Simulation summary

Calculations on Nb₄CN₃ [R3̄m] with Meep, on r2SCAN yield a wire-grid extinction ratio at 248 nm of 50.0 dB and a wire-grid transmittance at 248 nm of 42 %.
With r2SCAN+rVV10, we obtain for Sc₃As₂S [Immm] a net moment of 0.00 μB/atom.
Calculations on Sc₂SnTe₄ [C2/m] (wavelength: 193) with HSE06 with independent particles yield an absorption coefficient at 193 nm on HSE06's bands of 108.67 per μm and an electronic permittivity by independent particles on HSE06's bands of 11.14.
Calculations on tricalcium silicate [P6₃mc] with Boltzmann equation in r2SCAN yield a share of the lattice thermal conductivity that is tunnelling between modes at 300 K by the Boltzmann equation in r2SCAN of 11.00 %, a ratio of the best direction's lattice thermal conductivity to the worst's at 300 K by the Boltzmann equation in r2SCAN of 1.01, a lattice thermal conductivity in r2SCAN at 300 K in the worst direction of 3.54 W/(m K), a mean width of the phonons, as a share of their frequency, at 300 K by the Boltzmann equation in r2SCAN of 2.50 % and a mean lattice thermal conductivity at 300 K by the Boltzmann equation in r2SCAN of 3.55 W/(m K).
Calculations on CuHg₂AlS₄ [I4̄] (temperature: 300, mass of: Hg, mass: 65.4) with Boltzmann equation in r2SCAN, with Hg's mass set to 65.4 yield a mean lattice thermal conductivity at 300 K by the Boltzmann equation in r2SCAN, with one element's mass changed of 1.64 W/(m K), a lattice thermal conductivity in its best direction at 300 K by the Boltzmann equation in r2SCAN, with one element's mass changed of 1.74 W/(m K), a lattice thermal conductivity in its worst direction at 300 K by the Boltzmann equation in r2SCAN, with one element's mass changed of 1.59 W/(m K), a ratio of the best direction's lattice thermal conductivity to the worst's at 300 K by the Boltzmann equation in r2SCAN, with one element's mass changed of 1.09, a mean lattice thermal conductivity with one isotope of each element at 300 K by the Boltzmann equation in r2SCAN, with one element's mass changed of 1.64 W/(m K) and a mean width of the phonons, as a share of their frequency, at 300 K by the Boltzmann equation in r2SCAN, with one element's mass changed of 5.17 %.
Calculations on MgZn₂Se₃ [Cc] with HSE06, with r2SCAN's spin-orbit correction yield a calculated band gap in the photodiode of 2.62 eV.
Calculations on YHf₂N₃ [P3̄m1] with linear response in r2SCAN yield an electron-phonon coupling λ in r2SCAN of 0.59.
Calculations on Mg4ZnSe5 [P21] with hybrid DFT (HSE06) yield a calculated band gap of 3.41 eV.